Fe5Ni6Ir (Immm)
functional: r2SCAN meta-GGA
enthalpy of formation: -0.11 eV per atom

cubic Mg3Fe2Ga (Fd-3m)
functional: r2SCAN meta-GGA
density of states at the Fermi level: 0.39 per eV per atom

monoclinic La2FePdO6 (C2/m)
functional: r²SCAN+U
average Bader volume of La: 17.9 Å³
average Bader volume of Fe: 7.2 Å³
average Bader volume of Pd: 12.0 Å³
average Bader volume of O: 11.9 Å³

trigonal CsNiRhBr6 (P312)
functional: r²SCAN+U+rVV10
enthalpy of formation: -0.89 eV per atom

tetragonal La4YSn3 (I4/mcm)
functional: r2SCAN meta-GGA
density of states at the Fermi level: 0.83 per eV per atom

LiUCl6 (C2)
functional: r²SCAN+rVV10
nearest-neighbour Li–Cl distance: 2.52 Å
nearest-neighbour U–Cl distance: 2.52 Å

orthorhombic V2CrIr5 (Pbam)
functional: r2SCAN meta-GGA
avg. Bader charge (V): 1.34 e
avg. Bader charge (Cr): 0.94 e
avg. Bader charge (Ir): -0.72 e

monoclinic NaAg2SnCl8 (P2/m)
functional: r²SCAN+rVV10
highest spin moment in any atom-centred sphere: 0.21 μB

triclinic C40H24F4N2O8Rh2 (P-1)
functional: r²SCAN+rVV10
stiffness matrix element C45: -0.4 GPa
stiffness matrix element C46: -0.7 GPa
stiffness matrix element C56: 0.7 GPa

monoclinic PdPtF6 (P2_1/c)
functional: r2SCAN meta-GGA
magnetization M: 0.25 μB/atom
measured: PdPtF6 (phase not stated): saturation moment per atom = 0.212 μB (4.2 K)

trigonal BaSrFe4O8 (P-31m)
functional: r2SCAN meta-GGA
mean Fe spin magnetic moment including the spin polarization it induces: 4.57 μB

trigonal Hf3VP4 (P3m1)
functional: r2SCAN meta-GGA
electronic density of states N(EF) with SO coupling: 0.26 per eV per atom
SOC-corrected cohesive energy: 5.80 eV per atom

cubic CuTi2Te4 (Fd-3m)
functional: r²SCAN+rVV10
enthalpy of formation: -0.67 eV per atom

cubic Ti3RhAl2N (Fd-3m)
functional: r2SCAN meta-GGA
enthalpy of formation: -1.15 eV per atom

monoclinic Ra2Am(BO3)2 (C2/m)
functional: r2SCAN meta-GGA
density of states at the Fermi level: 0.060 per eV per atom

tetragonal Hf2TiO6 (P4_2/mnm)
functional: r²SCAN + spin-orbit coupling
valence-band spin-splitting energy: 0.00 meV
k-linear spin-splitting coefficient of the valence band: 0.00 eV Å
CB spin splitting: 0.00 meV
linear spin-splitting coefficient of the conduction band: 0.00 eV Å

tetragonal BaMnSi (P4/nmm)
functional: r²SCAN+rVV10
Ba 5p orbital occupancy per atom: 6.0
centroid of the occupied Ba 5p PDOS (EF = 0): -13.92 eV
Mn 3d orbital occupancy per atom: 5.5
centroid of the occupied Mn 3d PDOS (EF = 0): -3.26 eV
Si 3p orbital occupancy per atom: 4.0
centroid of the occupied Si 3p PDOS (EF = 0): -2.03 eV

orthorhombic Nd2SnS5 (Pbam)
functional: r2SCAN meta-GGA
average Bader volume of Nd: 18.3 Å³
average Bader volume of Sn: 14.9 Å³
average Bader volume of S: 25.1 Å³

Al2Te5 (C2/m)
functional: r²SCAN+rVV10
stiffness matrix element C46: -1.8 GPa

orthorhombic ZrFe5Al7 (Imm2)
functional: r2SCAN meta-GGA
density of states at the Fermi level: 0.42 per eV per atom

hexagonal Li2Rh (P6/mmm)
functional: r2SCAN meta-GGA
bare conduction-electron plasma energy Ep: 6.12 eV
lowest principal unscreened plasma frequency: 2.49 eV
energy of the lowest plasmon mode: 8.17 eV
interband absorption onset energy: 0.35 eV
plasmonic FOM (−Re ε/Im ε) at 633 nm: 0.06
total solar absorptance of an opaque surface: 36 %

monoclinic Ag2Co2NpS6 (C2/m)
functional: r²SCAN shifted to the HSE06 gap
principal refractive index at 589 nm (axis nearly normal to the ab plane): 3.67
nb(589 nm): 4.35
n(589 nm) at 5° from the a axis: 4.74

triclinic NiRh2Cu6 (P-1)
functional: r2SCAN meta-GGA
stiffness matrix element C45: -25.0 GPa
stiffness matrix element C46: 12.2 GPa
stiffness matrix element C56: -7.5 GPa

BaPt3P (P4/nmm)
functional: r2SCAN meta-GGA
perceptual lightness L*: 77
a*: 0.00
CIELAB b*: 5
CIELAB chroma: 5